LDA predicts that a two-dimensional structure of hexagonal HfS₂ in P6₃mc (layer number N = 1) has a formation energy of -1.67 eV per atom.

LDA predicts that a two-dimensional structure of 2H-S₂Ta (layer number N = 1) has a formation energy of -1.18 eV per atom.

WC predicts that rhombohedral Cd₄MgSe₃Te₂ in R3m (remark: doubtful: it includes the strain energy of another functional's geometry) has a formation energy of -0.59 eV per atom.

MACE-MPA-0 (machine-learned potential) gives tetragonal O₄TiZr in I4̄m2 a formation energy of -3.33 eV per atom. Measurements on O4TiZr (Pbcn) find a formation enthalpy of -2024.1 kJ/mol (298 K).

PBEsol predicts that tetragonal MoO₆W in P4mm has a formation energy of -2.10 eV per atom.

PBEsol gives orthorhombic AsIn₃PSb in Imm2 a formation energy of -0.14 eV per atom.

PBE gives cubic SSe₃Zn₄ in P4̄3m a formation energy of -0.76 eV per atom.

r²SCAN+D3(BJ) predicts that monoclinic Hf₃SSe₅ in Cm has a formation energy of -1.61 eV per atom.

revPBE predicts that rock salt NSc (remark: doubtful: it includes the strain energy of another functional's geometry) has a formation energy of -1.77 eV per atom. Experimentally, NSc (Fm-3m) has a formation enthalpy of -68 kcal/mol (298 K).

vdW-DF predicts that a sheet of VSe2 in P-3m1 (1 layer) (remark: doubtful: it includes the strain energy of another functional's geometry) has a formation energy of -0.57 eV per atom.

r²SCAN+D4 gives trigonal Ga₃LiNa₂S₃Se₃ in P31m (remark: doubtful: it includes the strain energy of another functional's geometry) a formation energy of -0.94 eV per atom.

LDA gives a two-dimensional structure of rhombohedral Bi₂Se₃ (layer number N = 1) (remark: doubtful: it includes the strain energy of another functional's geometry) a formation energy of -0.30 eV per atom.

r2SCAN gives vacancy-ordered double perovskite Br₆Cs₂Te in Fm3̄m (remark: doubtful: it includes the strain energy of another functional's geometry) a formation energy of -1.38 eV per atom.

PBE predicts that orthorhombic Hf₂NbO₈Zr in C222 has a formation energy of -3.24 eV per atom.

LDA gives rhombohedral Li₉N₂P in R3̄m (remark: doubtful: it includes the strain energy of another functional's geometry) a formation energy of -0.53 eV per atom.

r2SCAN predicts that trigonal O₄SnTi in P312 has a formation energy of -2.31 eV per atom.

PBE+D3 gives monoclinic Al₃As₂GaSb₂ in Pm a formation energy of -0.29 eV per atom.

LDA gives a two-dimensional structure of monoclinic Te₄TiZr in P2/m (layer number N = 1) (remark: doubtful: it includes the strain energy of another functional's geometry) a formation energy of -0.70 eV per atom.

r2SCAN predicts that Nb2W3 in Fmmm (remark: doubtful: it includes the strain energy of another functional's geometry) has a formation energy of -0.04 eV per atom.

PBEsol+D3(BJ) gives orthorhombic AlCu₃ in Pmmn (remark: doubtful: it includes the strain energy of another functional's geometry) a formation energy of -0.17 eV per atom. Measurements on AlCu3 (phase not stated) find a formation enthalpy of -16.8 kcal/mol (298 K).

WC predicts that orthorhombic N₂NbTa in Imm2 (remark: doubtful: it includes the strain energy of another functional's geometry) has a formation energy of -1.56 eV per atom.

PBEsol predicts that orthorhombic KRbS₃ in Cmc2₁ has a formation energy of -0.84 eV per atom.

PBE gives SrPbMgMoO6 in I-4 a formation energy of -2.20 eV per atom.

rev-vdW-DF2 predicts that a two-dimensional structure of hexagonal IMoP in P6₃mc (layer number N = 1) has a formation energy of 0.06 eV per atom.